First-principles data

InGaZnO₄ (amorphous, low density, 5.53 g/cm³), In atom (bonded to 6 O; to 5 O without the defect; 3.97 Å from the defect) at an O vacancy (charge 0; the missing O was bonded to 2 In and 2 Zn; nearest metals In at 1.6 Å, In at 1.9 Å, Zn at 2.4 Å, Zn at 3.1 Å and Ga at 3.6 Å) / r2SCAN (remark: such values missed their lab check, which had only other elements; a learned potential made the glass) / quadrupole coupling C_Q of ¹¹⁵In 284 MHz / field-gradient asymmetry η 0.50